Relaxed structures from a DFT study of one Ne atom in amorphous ZnSnO3

They can include metastable forms, forms that only their symmetry keeps from distorting, and reference structures, such as a clean host or a free molecule. Many lattices were held, and may come from another functional. Learned potentials proposed many of the starting structures, and made any amorphous part.

A cell of the film with one added Ne (1 Ne, 63 O, 21 Sn and 21 Zn atoms), relaxed in r2SCAN+rVV10:
106
Lattice="10.8357 0.1535 0.0463 0.1577 10.8303 0.1235 0.0515 0.1211 10.7823" pbc="T T T"
Zn 6.084 4.897 0.212
Sn 9.122 2.758 0.314
Sn 0.857 4.439 0.276
O 5.198 0.943 0.35
O 1.423 8.914 0.391
O 4.417 9.093 0.421
O 9.092 6.734 0.643
O 7.394 10.334 0.648
Sn 3.859 2.442 0.695
Zn 3.831 7.286 0.824
Zn 7.787 8.241 0.893
O 2.71 4.181 1.012
O 7.671 4.151 1.112
O 9.628 9.106 1.054
O 0.198 2.824 1.311
Sn 0.149 7.516 1.417
Zn 1.934 10.568 1.401
O 5.13 5.981 1.666
Sn 5.589 10.056 1.684
Sn 9.246 10.888 1.814
O 8.311 1.85 1.935
Zn 8.822 5.399 2.095
O 2.712 1.597 2.285
O 4.856 3.244 2.305
O 2.683 6.804 2.324
O 6.525 8.399 2.4
Zn 6.816 3.079 2.514
O 10.754 5.842 2.501
O 0.115 0.336 2.7
Sn 3.583 4.89 2.702
O 3.088 9.908 2.927
Sn 0.898 2.239 3.131
O 0.486 8.451 3.215
O 5.412 0.233 3.271
O 7.542 5.471 3.546
Sn 5.961 6.743 3.45
O 2.026 3.96 3.645
Ne 8.872 7.771 3.569
O 8.693 10.293 3.645
Sn 2.428 8.177 3.851
Sn 3.558 0.727 3.966
O 10.291 3.55 4.049
O 4.75 5.266 4.309
O 4.414 8.026 4.297
Zn 7.099 0.501 4.353
O 7.061 2.453 4.365
Sn 0.493 5.13 4.434
Sn 10.523 10.118 4.584
O 1.764 1.337 4.804
O 1.906 6.524 4.869
Zn 8.846 2.743 4.954
Zn 5.611 3.628 5.021
O 4.296 2.199 5.255
O 6.715 7.373 5.255
O 1.528 9.432 5.355
O 9.78 0.987 5.481
Zn 8.042 5.892 5.452
O 9.912 6.251 5.523
Sn 5.43 8.843 5.829
O 4.007 10.374 5.894
Zn 2.553 2.875 6.036
O 9.724 9.077 6.09
O 6.719 10.341 6.092
O 1.204 4.24 6.245
O 6.713 4.67 6.384
Zn 2.534 5.824 6.564
Zn 4.801 1.016 6.887
O 8.656 2.915 6.926
Zn 5.419 5.994 6.925
Sn 2.172 10.467 6.955
Sn 10.295 7.488 7.175
Zn 8.09 9.486 7.181
O 3.943 4.804 7.269
O 4.964 7.766 7.394
Sn 9.71 1.286 7.479
O 2.78 1.402 7.489
O 1.462 7.114 7.52
O 8.264 7.676 7.777
O 0.449 10.618 7.942
O 5.964 1.956 8.02
Sn 7.138 3.544 8.047
Zn 0.217 4.184 7.96
O 9.871 5.789 8.19
O 10.735 2.526 8.601
O 2.813 9.453 8.562
O 8.54 10.858 8.556
O 5.555 10.27 8.846
Zn 1.7 2.014 9.061
O 7.041 5.168 9.146
O 10.563 8.372 9.126
Zn 3.6 4.936 9.186
Zn 5.365 8.234 9.245
O 1.805 4.055 9.308
Sn 1.783 7.892 9.374
Sn 8.513 6.536 9.485
Sn 6.707 0.704 9.56
O 7.794 2.424 9.697
O 3.592 6.932 9.73
Zn 10.29 10.132 9.818
Zn 3.843 10.567 9.821
O 4.846 3.78 10.157
O 6.855 7.516 10.235
O 9.899 4.543 10.34
O 2.612 1.16 10.53
O 9.947 0.927 10.77
O 1.069 6.506 10.768

A cell of the film with one added Ne (1 Ne, 63 O, 21 Sn and 21 Zn atoms), relaxed in r2SCAN+rVV10:
106
Lattice="10.8357 0.1535 0.0463 0.1577 10.8303 0.1235 0.0515 0.1211 10.7823" pbc="T T T"
Zn 6.139 5.056 0.213
Sn 9.173 2.69 0.296
O 1.358 8.968 0.327
O 5.351 1.088 0.408
Sn 0.848 4.478 0.368
O 9.232 6.732 0.515
Sn 3.887 2.504 0.687
O 4.094 9.378 0.65
O 7.424 10.265 0.659
Zn 3.889 7.413 0.867
O 2.721 4.207 1.063
Zn 7.796 8.033 1.111
O 9.599 9.021 1.136
O 7.651 4.146 1.213
O 0.224 2.768 1.295
Zn 2.304 10.424 1.281
Sn 0.211 7.509 1.396
Sn 5.61 10.195 1.643
O 5.086 6.028 1.731
Sn 9.234 10.809 1.839
O 8.292 1.775 1.881
Zn 8.917 5.367 1.949
O 2.7 1.519 2.245
O 2.637 6.878 2.29
O 6.299 8.495 2.31
Zn 6.746 2.869 2.389
O 4.826 3.249 2.355
O 10.865 5.735 2.387
Sn 3.577 4.945 2.764
O 10.796 0.501 2.866
O 7.952 6.636 3.025
Sn 0.894 2.175 3.123
O 2.887 9.894 3.111
O 5.352 0.238 3.303
O 0.38 8.343 3.284
Sn 5.97 6.867 3.439
O 2.06 3.884 3.675
O 8.619 10.1 3.655
Sn 2.35 8.127 3.923
Sn 3.492 0.697 3.98
O 10.275 3.502 4.024
O 7.095 2.355 4.281
O 4.946 5.265 4.301
Zn 7.078 0.401 4.377
Sn 0.496 5.059 4.427
O 4.35 7.977 4.367
Zn 8.67 7.573 4.6
Sn 10.498 10.128 4.608
O 1.705 1.268 4.845
O 2.067 6.336 4.776
Zn 5.632 3.476 4.923
Zn 8.852 2.654 4.978
Ne 8.098 4.954 4.969
O 4.24 2.169 5.233
O 6.787 7.587 5.177
O 10.097 6.489 5.394
O 1.399 9.323 5.466
O 9.67 0.903 5.55
Sn 5.355 8.829 5.879
O 3.955 10.36 5.918
O 9.495 8.96 5.952
Zn 2.63 2.993 6.157
O 6.618 10.368 6.173
O 1.082 4.194 6.254
O 6.311 4.305 6.517
Zn 2.385 5.802 6.604
Zn 5.233 5.798 6.729
Zn 4.794 1.065 6.814
Sn 2.119 10.543 6.916
O 8.585 2.872 6.957
Sn 10.295 7.525 7.206
O 3.701 4.667 7.274
O 4.984 7.576 7.341
Zn 7.985 9.498 7.259
Sn 9.669 1.3 7.544
O 2.768 1.439 7.498
O 1.481 7.187 7.478
O 8.282 7.75 7.932
O 0.409 10.621 7.904
Zn 0.184 4.152 8.026
O 5.895 1.769 8.148
Sn 7.025 3.429 8.106
O 9.91 5.805 8.152
O 2.823 9.492 8.493
O 8.559 10.822 8.585
O 10.711 2.503 8.701
Zn 1.718 2.047 9.097
O 7.137 5.074 9.149
O 10.643 8.41 9.085
O 5.694 9.988 9.06
Zn 3.567 4.952 9.216
Zn 5.497 7.98 9.183
Sn 1.84 7.922 9.344
O 1.778 4.066 9.38
Sn 8.54 6.453 9.481
Sn 6.772 0.603 9.609
O 7.814 2.36 9.715
Zn 3.927 10.549 9.687
O 3.668 7.003 9.76
Zn 10.381 10.108 9.87
O 4.883 3.883 10.181
O 9.894 4.527 10.38
O 6.801 7.25 10.413
O 2.779 1.193 10.451
O 1.151 6.525 10.726
O 9.959 0.859 10.803

A cell of the film with one added Ne (1 Ne, 63 O, 21 Sn and 21 Zn atoms), relaxed in r2SCAN+rVV10:
106
Lattice="10.8357 0.1535 0.0463 0.1577 10.8303 0.1235 0.0515 0.1211 10.7823" pbc="T T T"
Zn 6.063 5.04 0.208
Sn 9.127 2.778 0.306
Sn 0.859 4.464 0.312
O 5.374 1.06 0.436
O 1.462 8.895 0.376
O 7.47 10.295 0.616
Sn 3.91 2.467 0.705
O 9.17 6.76 0.714
O 4.213 9.327 0.672
Zn 3.861 7.387 0.795
O 2.704 4.18 1.038
Zn 7.886 8.234 0.967
O 7.68 4.203 1.081
O 9.711 9.132 1.066
O 0.178 2.833 1.295
Zn 2.349 10.408 1.265
Sn 0.221 7.528 1.466
O 5.06 6.041 1.694
Sn 5.716 10.127 1.676
Sn 9.303 10.904 1.848
O 8.262 1.841 1.89
Zn 8.847 5.412 2.132
O 2.723 1.56 2.257
O 4.846 3.286 2.342
O 2.615 6.873 2.307
O 6.539 8.418 2.365
Zn 6.807 3.097 2.463
O 10.791 5.805 2.505
Sn 3.545 4.937 2.719
O 10.831 0.527 2.891
Sn 0.895 2.201 3.112
O 2.917 9.926 3.092
O 5.4 0.179 3.323
O 0.402 8.392 3.309
Sn 5.953 6.787 3.432
O 7.529 5.504 3.516
O 8.633 10.206 3.626
O 2.02 3.928 3.662
Sn 2.376 8.159 3.914
Sn 3.544 0.715 3.971
O 10.281 3.521 4.03
O 7.055 2.468 4.332
O 4.736 5.316 4.31
O 4.418 8.047 4.289
Zn 7.133 0.519 4.36
Sn 0.461 5.105 4.439
Sn 10.44 10.071 4.634
O 1.752 1.317 4.827
Zn 8.838 2.728 4.946
Zn 5.603 3.666 4.946
O 1.922 6.451 4.885
O 6.844 7.508 5.126
O 4.283 2.232 5.217
Zn 8.037 5.928 5.394
O 1.432 9.402 5.443
O 9.665 0.935 5.532
O 9.9 6.298 5.501
Sn 5.515 8.893 5.755
O 4.025 10.392 5.91
Zn 2.516 2.851 5.995
O 6.728 10.427 6.139
O 1.126 4.164 6.244
O 9.63 9.029 6.15
O 6.698 4.698 6.325
Zn 2.46 5.657 6.595
Ne 3.14 7.957 6.556
Zn 4.82 1.101 6.808
O 8.671 2.964 6.91
Sn 2.153 10.543 6.935
Zn 5.435 5.985 7.045
Zn 8.096 9.567 7.246
O 3.963 4.818 7.329
Sn 10.223 7.473 7.251
O 5.334 7.821 7.401
O 2.802 1.446 7.484
Sn 9.712 1.35 7.515
O 1.321 6.813 7.656
O 5.967 1.941 8.032
Sn 7.117 3.564 7.988
Zn 0.191 4.233 8.001
O 0.464 10.704 7.963
O 9.671 5.722 8.088
O 8.217 7.825 8.129
O 2.784 9.455 8.517
O 8.573 10.923 8.599
O 10.731 2.57 8.671
O 5.73 10.187 9.018
Zn 1.722 2.026 9.085
O 6.977 5.195 9.062
Zn 6.109 8.259 9.063
O 10.638 8.432 9.095
Zn 3.584 4.964 9.248
O 1.787 4.067 9.337
Sn 1.798 7.857 9.362
Sn 6.777 0.775 9.607
Sn 8.558 6.37 9.627
O 7.831 2.502 9.652
Zn 3.933 10.454 9.714
O 3.555 6.915 9.762
Zn 10.344 10.159 9.846
O 4.867 3.835 10.193
O 9.88 4.608 10.34
O 2.786 1.153 10.454
O 6.845 7.274 10.485
O 9.944 0.956 10.783
O 1.023 6.512 10.766

A cell of the film with one added Ne (1 Ne, 63 O, 21 Sn and 21 Zn atoms), relaxed in r2SCAN+rVV10:
106
Lattice="10.8357 0.1535 0.0463 0.1577 10.8303 0.1235 0.0515 0.1211 10.7823" pbc="T T T"
Sn 9.131 2.73 0.319
Zn 6.11 4.782 0.273
O 5.323 1.137 0.412
Sn 0.872 4.475 0.403
O 1.473 8.725 0.47
O 7.401 10.399 0.514
Sn 3.835 2.472 0.718
Zn 7.822 8.354 0.749
O 4.092 9.41 0.681
Zn 3.707 7.429 0.803
O 9.706 9.152 0.951
O 2.715 4.214 1.063
O 9.011 6.776 1.099
O 7.712 4.141 1.197
O 0.204 2.782 1.289
Zn 2.291 10.37 1.301
O 5.082 6.038 1.616
Sn 10.943 7.657 1.587
Sn 5.658 10.202 1.603
Sn 9.29 10.876 1.82
O 8.274 1.801 1.915
O 6.422 8.409 2.071
O 2.755 1.579 2.313
O 4.859 3.322 2.309
Zn 8.881 5.277 2.345
O 2.615 6.821 2.342
Zn 6.783 2.977 2.483
O 10.921 5.708 2.452
Sn 3.576 4.949 2.746
O 0.022 0.359 2.794
Sn 0.922 2.193 3.133
O 2.874 9.924 3.126
O 5.37 0.167 3.296
Sn 6.003 6.844 3.296
O 0.367 8.373 3.336
O 7.524 5.548 3.641
O 8.656 10.191 3.611
O 2.073 3.915 3.687
Sn 2.356 8.151 3.946
Sn 3.526 0.699 4.037
O 10.271 3.546 3.964
Zn 7.102 0.448 4.346
O 7.091 2.407 4.34
O 4.827 5.291 4.328
O 4.354 7.958 4.284
Sn 0.516 5.065 4.444
Sn 10.483 10.154 4.607
O 6.848 7.821 4.822
O 1.741 1.345 4.854
O 1.964 6.426 4.901
Zn 8.847 2.799 4.959
Zn 5.688 3.547 5.014
O 4.329 2.158 5.297
O 9.934 6.314 5.38
O 1.448 9.396 5.436
O 9.689 1.026 5.501
Zn 7.947 6.263 5.489
Sn 5.409 8.857 5.756
O 3.948 10.321 5.927
O 6.629 10.419 6.125
Zn 2.64 2.907 6.163
O 9.762 9.226 6.192
O 1.086 4.156 6.258
Zn 4.905 5.798 6.298
O 6.642 4.819 6.369
Zn 2.282 5.761 6.718
Zn 4.884 0.977 6.95
O 8.72 3.083 6.922
Sn 2.111 10.483 6.987
Sn 10.203 7.484 7.056
O 8.124 7.551 7.119
Zn 8.056 9.528 7.111
O 3.699 4.614 7.223
O 5.134 7.497 7.182
O 2.715 1.399 7.546
Sn 9.661 1.365 7.489
O 1.346 7.18 7.495
O 6.023 2.195 7.925
Sn 7.189 3.774 8.021
Zn 0.162 4.138 7.987
O 0.398 10.696 8.015
O 9.831 5.788 8.126
Zn 6.671 7.074 8.306
O 8.467 10.922 8.504
O 2.715 9.404 8.574
O 10.619 2.548 8.748
O 5.458 10.614 8.725
Zn 1.607 1.966 9.135
O 10.377 8.33 9.069
Zn 3.524 4.901 9.194
O 7.151 5.351 9.262
O 1.716 4.033 9.392
Sn 1.645 7.874 9.383
Sn 6.668 0.901 9.492
O 7.811 2.571 9.666
O 7.732 7.845 9.747
Ne 5.277 8.235 9.716
Zn 10.062 10.129 9.742
Zn 3.837 10.521 9.708
Sn 9.157 6.452 9.876
O 3.223 6.737 9.883
O 4.818 3.816 10.162
O 9.879 4.598 10.44
O 2.663 1.158 10.534
O 0.58 6.494 10.627
O 9.907 0.934 10.753

A cell of the film with one added Ne (1 Ne, 63 O, 21 Sn and 21 Zn atoms), relaxed in r2SCAN+rVV10:
106
Lattice="10.7481 0.1436 -0.1822 0.1465 10.5261 0.0499 -0.184 0.0464 11.1782" pbc="T T T"
O 6.6 7.501 -0.063
O 6.53 1.9 -0.029
O 1.629 6.436 0.533
Zn 6.225 5.455 0.557
Sn 4.8 8.211 0.551
O 4.524 6.251 0.685
O 0.066 1.192 0.797
O 9.315 3.923 0.802
O 5.837 9.948 0.791
Zn 7.887 8.66 0.996
O 9.211 7.09 1.093
Sn 3.075 5.042 1.163
O 3.408 1.138 1.276
O 1.544 3.632 1.391
Sn 0.294 7.633 1.482
O 9.005 10.26 1.509
Zn 5.488 1.412 1.656
O 1.167 9.353 1.929
O 4.373 3.544 1.982
O 7.041 4.935 2.162
Sn 10.486 0.432 2.441
O 3.98 8.421 2.373
Sn 8.453 3.454 2.502
Sn 2.723 2.506 2.631
Zn 2.9 10.11 2.575
O 6.789 7.926 2.658
O 6.829 2.312 3.037
O 3.133 5.526 3.123
O 1.488 1.12 3.34
O 9.686 2.105 3.326
O 0.727 6.944 3.343
O 4.629 0.317 3.537
O 9.235 5.096 3.533
Sn 7.548 6.289 3.574
Zn 5.343 3.696 3.742
Sn 5.504 9.017 3.785
Sn 2.838 7.254 4
O 10.412 9.919 4.153
O 3.589 2.717 4.438
O 2.626 9.179 4.472
Zn 6.983 1.366 4.759
O 6.561 4.951 4.752
Sn 0.109 5.613 4.782
O 4.82 7.448 4.798
O 8.681 7.453 4.76
O 1.014 3.841 4.888
O 6.968 9.865 4.934
Zn 0.342 2.052 4.962
Zn 3.487 0.815 5.191
Ne 8.812 3.459 5.338
Sn 8.972 9.43 5.394
O 1.896 6.314 5.555
Zn 2.777 4.057 5.711
Zn 1.244 9.559 5.725
O 8.6 0.906 5.929
O 5.92 2.512 5.9
O 1.567 0.935 6.045
O 10.064 5.822 6.47
O 10.582 8.84 6.548
O 4.3 4.951 6.576
Sn 6.314 4.299 6.713
Zn 8.426 6.78 6.659
Zn 4.617 6.901 6.71
O 4.614 10.592 6.798
Zn 6.497 9.939 7.069
O 6.648 6.304 7.186
O 3.218 8.139 7.19
O 8.098 8.797 7.157
O 10.481 2.65 7.281
Zn 1.622 7.02 7.341
Zn 4.895 1.86 7.581
O 3.029 2.813 7.568
O 8.057 3.706 7.685
Sn 8.693 1.728 7.775
Zn 10.01 4.497 7.846
Sn 1.451 1.64 7.973
O 6.829 0.982 8.25
O 1.91 5.273 8.308
Sn 3.797 9.547 8.428
O 5.507 3.56 8.526
Sn 9.718 8.688 8.497
O 1.935 10.299 8.618
Sn 3.735 4.593 8.667
O 9.92 10.691 8.694
O 5.758 8.982 8.796
O 4.641 6.396 8.94
O 0.737 7.636 8.954
O 8.618 7.078 9.068
Sn 6.549 6.973 9.168
O 4.241 0.828 9.415
O 10.331 4.839 9.776
O 1.319 2.216 9.907
O 8.918 2.241 9.862
Zn 7.039 3.278 9.87
Zn 1.086 5.969 9.881
Sn 6.078 0.258 10.084
O 7.115 5.183 10.19
Zn 1.479 9.128 10.167
O 7.902 9.701 10.265
O 3.333 8.82 10.35
O 3.351 4.024 10.58
Sn 9.28 0.341 10.712
Zn 3.158 2.014 10.672
O 10.466 9.063 10.686
Zn 8.888 5.78 10.845
Sn -0.076 3.057 11.106

A cell of the film with one added Ne (1 Ne, 63 O, 21 Sn and 21 Zn atoms), relaxed in r2SCAN+rVV10:
106
Lattice="10.7481 0.1436 -0.1822 0.1465 10.5261 0.0499 -0.184 0.0464 11.1782" pbc="T T T"
O 6.647 7.514 -0.065
O 6.503 1.888 0.004
O 1.621 6.488 0.203
Ne 2.265 10.554 0.188
Sn 4.844 8.203 0.551
Zn 6.353 5.572 0.68
O 9.388 7.125 0.697
O 0.033 1.197 0.815
O 5.793 9.961 0.76
O 9.4 3.931 0.875
Zn 8.075 8.591 0.913
O 4.607 6.281 0.991
Sn 2.973 5.184 1.073
O 1.486 3.738 1.35
O 3.605 1.599 1.467
O 9.008 10.263 1.459
Zn 5.576 1.304 1.744
Sn 0.387 7.261 1.73
O 1.132 9.058 2.07
O 7.335 5.003 2.166
Sn 10.535 0.282 2.419
O 4.028 8.547 2.381
Sn 8.524 3.366 2.558
O 3.877 4.21 2.604
O 7.019 7.853 2.635
Zn 3.142 10.339 2.585
O 2.052 6.336 2.659
Sn 2.499 2.734 2.868
O 6.804 2.357 3.029
O 1.549 1.009 3.155
O 10.117 6.752 3.204
O 9.726 1.964 3.327
O 4.837 0.237 3.472
Sn 7.859 6.218 3.664
Sn 5.779 8.971 3.716
Zn 5.336 3.623 3.872
Sn 2.956 7.537 3.974
O 9.127 4.558 4.121
O 10.403 9.812 4.157
O 3.662 2.464 4.51
O 1.241 3.684 4.637
O 2.684 9.394 4.566
O 6.488 5.031 4.716
O 4.841 7.489 4.723
Zn 7.07 1.421 4.759
Sn 0.178 5.396 4.752
O 7.041 9.954 4.974
O 8.287 7.51 5.086
Zn 3.494 0.608 5.171
Zn -0.057 1.981 5.243
O 1.797 6.533 5.291
Sn 8.981 9.427 5.451
O 8.766 1.05 5.833
Zn 1.197 9.625 5.756
O 5.951 2.525 5.876
Zn 2.874 3.674 5.863
O 1.489 0.984 6.045
O 10.241 5.862 6.438
O 4.289 4.908 6.544
Sn 6.353 4.333 6.638
Zn 4.646 6.861 6.637
O 10.593 8.859 6.574
O 4.618 10.564 6.829
Zn 8.517 6.755 6.857
Zn 6.478 9.947 7.096
O 10.539 2.684 7.178
O 6.598 6.326 7.193
Zn 1.562 6.995 7.185
O 3.249 8.05 7.168
O 8.146 9.024 7.265
O 8.141 3.767 7.452
Zn 4.923 1.852 7.574
O 3.05 2.723 7.638
Sn 8.673 1.8 7.733
Zn 10.041 4.488 7.734
Sn 1.423 1.536 8.029
O 1.967 5.2 8.124
O 6.813 1.047 8.229
Sn 3.777 9.492 8.426
O 9.829 0.334 8.549
O 5.564 3.578 8.49
Sn 9.758 8.798 8.542
O 1.921 10.183 8.599
Sn 3.784 4.598 8.652
O 0.668 7.502 8.829
O 5.748 8.976 8.809
O 8.602 7.075 8.908
O 4.628 6.377 9.049
Sn 6.533 6.967 9.163
O 4.218 0.814 9.458
O 10.288 4.735 9.677
Zn 1.019 5.805 9.653
O 8.867 2.307 9.843
O 1.379 2.273 9.916
Zn 6.97 3.28 9.954
Sn 6.072 0.265 10.071
O 7.097 5.182 10.212
Zn 1.524 8.592 10.224
O 7.919 9.746 10.202
O 3.387 8.671 10.311
O 10.488 9.193 10.482
O 3.44 4.112 10.618
Sn 9.3 0.388 10.66
Zn 3.259 2.119 10.738
Zn 8.912 5.707 10.716
Sn -0.067 3.043 11.111

A cell of the film with one added Ne (1 Ne, 63 O, 21 Sn and 21 Zn atoms), relaxed in r2SCAN+rVV10:
106
Lattice="10.7481 0.1436 -0.1822 0.1465 10.5261 0.0499 -0.184 0.0464 11.1782" pbc="T T T"
O 6.613 7.499 -0.069
O 6.544 1.896 0.015
O 1.628 6.447 0.514
Zn 6.265 5.495 0.553
Sn 4.804 8.207 0.56
O 4.538 6.241 0.675
O 5.757 9.96 0.745
O 0.024 1.222 0.807
O 9.31 3.93 0.832
Zn 7.932 8.585 0.962
Sn 3.074 5.04 1.124
O 9.251 7.043 1.076
O 3.363 1.188 1.301
O 1.521 3.654 1.376
O 9.254 10.016 1.44
Sn 0.294 7.672 1.477
Zn 5.378 1.646 1.611
O 1.244 9.358 1.882
O 4.356 3.531 1.986
O 7.09 5.008 2.153
Sn 10.542 0.426 2.447
O 3.991 8.402 2.386
Sn 8.446 3.487 2.552
Zn 2.942 10.128 2.591
Ne 7.362 10.621 2.648
Sn 2.649 2.552 2.676
O 6.788 7.965 2.682
O 6.78 2.443 3.102
O 3.118 5.496 3.088
O 9.631 2.066 3.343
O 0.712 6.925 3.336
O 1.493 1.107 3.369
O 4.568 0.313 3.582
Sn 7.5 6.311 3.623
O 9.157 5.028 3.725
Zn 5.277 3.737 3.777
Sn 5.481 9.031 3.833
Sn 2.844 7.225 3.971
O 10.401 9.893 4.135
O 3.568 2.761 4.453
O 2.615 9.13 4.465
Zn 7.002 1.447 4.803
O 6.491 4.977 4.755
Sn 0.121 5.579 4.773
O 4.83 7.416 4.789
O 8.646 7.475 4.781
O 0.98 3.782 4.867
O 6.93 9.899 5.028
Zn 0.129 2.053 5.128
Zn 3.466 0.86 5.214
Sn 8.962 9.448 5.396
O 1.943 6.233 5.526
Zn 2.74 4.056 5.75
Zn 1.25 9.559 5.699
O 8.666 0.973 5.875
O 5.879 2.514 5.923
O 1.549 0.934 6.04
O 10.144 5.89 6.48
O 10.59 8.867 6.529
O 4.307 4.934 6.6
Sn 6.329 4.301 6.7
Zn 8.462 6.784 6.677
Zn 4.629 6.881 6.701
O 4.591 10.598 6.809
Zn 6.492 9.942 7.078
O 10.509 2.642 7.214
O 6.671 6.309 7.177
O 3.231 8.112 7.181
O 8.127 8.823 7.174
Zn 1.644 6.969 7.299
O 8.142 3.72 7.455
Zn 4.904 1.858 7.603
O 3.039 2.8 7.582
Sn 8.691 1.754 7.752
Zn 10.058 4.496 7.783
Sn 1.464 1.615 7.971
O 6.839 0.99 8.248
O 1.932 5.239 8.306
Sn 3.805 9.53 8.413
O 5.565 3.561 8.537
Sn 9.768 8.689 8.469
O 9.778 0.186 8.614
O 1.946 10.28 8.626
Sn 3.768 4.581 8.671
O 5.773 8.983 8.781
O 4.665 6.385 8.945
O 0.768 7.603 8.899
O 8.634 7.095 9.06
Sn 6.566 6.984 9.152
O 4.239 0.837 9.419
O 10.325 4.827 9.738
O 8.899 2.263 9.834
O 1.279 2.199 9.899
Zn 7.025 3.276 9.946
Zn 1.088 5.957 9.863
Sn 6.067 0.262 10.099
O 7.138 5.183 10.172
Zn 1.523 9.056 10.153
O 3.361 8.773 10.32
O 7.897 9.734 10.296
O 3.355 3.994 10.573
O 10.495 9.039 10.6
Sn 9.329 0.318 10.675
Zn 3.105 1.98 10.671
Zn 8.907 5.778 10.816
Sn -0.102 3.072 11.101

A cell of the film with one added Ne (1 Ne, 63 O, 21 Sn and 21 Zn atoms), relaxed in r2SCAN+rVV10:
106
Lattice="10.7481 0.1436 -0.1822 0.1465 10.5261 0.0499 -0.184 0.0464 11.1782" pbc="T T T"
O 6.602 7.509 -0.065
O 6.522 1.869 -0.015
O 1.622 6.448 0.549
Zn 6.257 5.489 0.563
Sn 4.794 8.214 0.558
O 4.545 6.256 0.733
O 0.031 1.208 0.782
O 9.238 3.853 0.793
O 5.847 9.937 0.788
Zn 7.88 8.667 1.011
Sn 3.092 5.027 1.138
O 9.226 7.092 1.082
O 1.639 3.524 1.235
O 3.431 1.128 1.262
Sn 0.291 7.669 1.506
O 8.998 10.277 1.506
Zn 5.489 1.374 1.668
O 1.157 9.39 1.908
O 4.358 3.561 2.021
O 7.092 4.994 2.159
Ne 0.152 4.973 2.288
O 3.964 8.434 2.376
Sn 10.47 0.476 2.451
Sn 2.718 2.483 2.617
Sn 8.424 3.475 2.556
Zn 2.881 10.12 2.569
O 6.783 7.942 2.687
O 6.805 2.318 3.037
O 2.971 5.541 3.082
O 1.48 1.114 3.322
O 9.661 2.132 3.376
O 4.614 0.339 3.535
O 0.645 7.09 3.451
Sn 7.472 6.291 3.649
Zn 5.286 3.617 3.806
O 9.096 5.002 3.822
Sn 5.481 9.039 3.795
Sn 2.805 7.268 3.999
O 10.382 9.917 4.129
O 3.522 2.724 4.452
O 2.632 9.198 4.484
O 6.427 4.962 4.742
Zn 7.017 1.403 4.765
O 4.806 7.446 4.779
O 8.653 7.449 4.8
O 0.931 3.875 4.946
Sn 0.059 5.671 4.853
O 6.957 9.894 4.943
Zn 0.136 2.128 5.147
Zn 3.428 0.82 5.189
Sn 8.958 9.44 5.388
O 1.918 6.299 5.564
Zn 2.725 4.089 5.707
Zn 1.211 9.588 5.687
O 8.653 0.962 5.876
O 5.879 2.516 5.862
O 1.521 0.957 6.031
O 10.574 8.877 6.543
O 4.28 4.942 6.591
O 10.134 5.952 6.571
Sn 6.314 4.299 6.685
Zn 8.427 6.801 6.722
Zn 4.598 6.888 6.689
O 4.583 10.591 6.787
Zn 6.471 9.946 7.054
O 10.496 2.659 7.222
O 6.632 6.313 7.175
O 3.216 8.12 7.198
O 8.095 8.843 7.162
Zn 1.612 7.007 7.35
O 8.132 3.73 7.427
Zn 4.889 1.862 7.565
O 3.037 2.808 7.577
Sn 8.676 1.761 7.737
Zn 10.045 4.504 7.806
Sn 1.458 1.633 7.964
O 6.82 0.994 8.218
O 1.913 5.266 8.343
Sn 3.782 9.542 8.421
O 5.558 3.562 8.51
Sn 9.724 8.72 8.495
O 9.761 0.205 8.631
O 1.926 10.293 8.618
Sn 3.753 4.586 8.659
O 5.748 8.99 8.789
O 4.636 6.395 8.961
O 8.603 7.104 9.047
O 0.733 7.651 8.958
Sn 6.535 6.984 9.16
O 4.232 0.828 9.405
O 8.876 2.281 9.809
O 10.308 4.85 9.767
O 1.3 2.23 9.88
Zn 1.074 5.988 9.895
Zn 6.996 3.279 9.957
Sn 6.062 0.25 10.066
O 7.12 5.188 10.174
Zn 1.476 9.137 10.183
O 7.892 9.709 10.251
O 3.33 8.819 10.353
O 3.441 4.012 10.572
Sn 9.253 0.36 10.7
Zn 3.14 2.025 10.672
O 10.449 9.091 10.672
Zn 8.881 5.798 10.826
Sn -0.112 3.056 11.073
